DFT results

1. monoclinic NaBr·2H$_{2}$O (P2$_{1}$/c), substitutional F impurity at the O site, Wyckoff 4e, fractional coordinates (0.22, 0.01, 0.72), defect formation energy minimized over allowed chemical potentials: r²SCAN+rVV10 with HSE06 band edges formation energy with Fermi level at valence band top (charge +1) 0.24 eV, formation energy with Fermi level at valence band top (charge 0) 3.88 eV, formation energy with Fermi level at valence band top (charge -1) 5.57 eV